Simulation summary

Formula, System, Theory, Remark, Result
alpha-quartz SiO2, "Al_Si-N_O complex, charge 0, spin 1, about C1 symmetry, nucleus: Al with 3 O at 1.69 to 1.70 Å and 1 N at 1.93 Å, part of the defect, 1.93 Å from the atom with the most spin", hybrid DFT (HSE06), -, aluminum-27 nuclear quadrupole coupling eQV_zz/h 16.5 MHz; asymmetry parameter of the electric-field-gradient (EFG) tensor 0.20; local spin population from Voronoi analysis -0.003 electrons; s-orbital spin population in the atom's PAW sphere -0.004 electrons; integrated p spin density inside the atomic PAW sphere -0.007 electrons
an isolated pair of neutral Al and Sr atoms, "lowest electronic state found, relative to the separate atoms", scalar-relativistic LDA, not checked against measurements, interaction energy at a separation of 0.5 Å 1021.1 eV; interaction energy at a separation of 0.6 Å 577.7 eV; interaction energy at a separation of 0.7 Å 345.6 eV; interaction energy at a separation of 0.8 Å 222.8 eV; interaction energy at a separation of 0.9 Å 151.7 eV; interaction energy at a separation of 1 Å 105.9 eV
"NiSi (MnP-type), (110) twin boundary, W on Si site", one impurity atom per 0.68 nm², DFT (PBEsol), not checked against measurements, energy of the solute at its most stable segregation site minus that on a substitutional site in bulk NiSi -1.33 eV
"Rh(CH2CHCH2)(CH2CCH2) on Si-terminated RhSi(011) in the MnP structure, indexed with b < a < c", -, r2SCAN+rVV10//rev-vdW-DF2, the same calculation in rev-vdW-DF2 missed its lab check, "formation energy relative to Rh(s), CH4(g) and H2(g) 5.43 eV"
zincblende Si0.5Ge0.5, "V_Ge defect, an ordered alloy, charge -3, spin 1/2, about C2v symmetry, nucleus: Ge with 4 Si at 2.41 to 2.56 Å, 2.56 Å from the atom with the most spin, mean of 2 alike", PBEsol on HSE06 geometries, "a lower, rearranged state exists; the state is in doubt; the isotropic part lacks core polarization", isotropic ⁷³Ge hyperfine constant -43.7 MHz; uniaxial part (A∥ − A_iso)/2 of the Ge-73 hyperfine tensor -2.75 MHz
single gas-phase pair of neutral Ag and Au atoms, "lowest-energy electronic solution found, vs. two non-interacting atoms", scalar-relativistic LDA, not checked against measurements, interaction energy at a separation of 0.9 Å 460.1 eV; interaction energy at a separation of 1 Å 291.1 eV; interaction energy at a separation of 1.1 Å 187.2 eV; interaction energy at a separation of 1.2 Å 121.1 eV; interaction energy at a separation of 1.3 Å 77.66 eV; interaction energy at a separation of 1.4 Å 49.53 eV
parallel bilayer MoSe2 on the sliding pathway with initial state AbA BcB and final state AbA CaC, "vertical pressure Pz = 2 GPa, site labels in bottom-up order, uppercase anions", rev-vdW-DF2, not checked against measurements, lattice parameter fixed to that of the isolated monolayer 3.294 Å; change in the electrostatic potential step (top vacuum minus bottom vacuum) 158.9 mV; magnitude of ΔP_2D/2 on switching (out-of-plane dipole per unit area) 0.704 pC/m; 2D elastic stiffness c11 (single layer) 115.6 N/m; 2D elastic stiffness c12 (single layer) 25.0 N/m
gas-phase dissociative ionization e⁻ + AlH3(py) → AlH2(py) + H⁺ + 2 e⁻, py: pyridine, B2GP-PLYP-D3(BJ)//ωB97X-D3(BJ), not checked against measurements, thermodynamic threshold (T = 0 K) 17.01 eV